DFT results

amorphous InGaZnO₄ with a low mass density of 5.24 g cm⁻³, O atom (bonded to 2 In and 2 Zn; 3.13 Å from the defect) at an O vacancy holding one H (charge +1; as H on metal; the missing O was bonded to 1 In, 1 Ga and 1 Zn; nearest metals Ga at 1.5 Å, Zn at 2.4 Å, In at 3.3 Å, Zn at 3.4 Å and Zn at 3.4 Å) by r²SCAN (remark: not checked against measurements; a learned potential made the glass; without the cell's charged background, about 0.2 eV higher per unit of positive charge; with the core hole its sign may differ) -> initial-state ΔBE(O 1s) vs. the O mean in the defect-free film 0.45 eV, defect-induced initial-state shift in the O 1s binding energy of the same atom 0.11 eV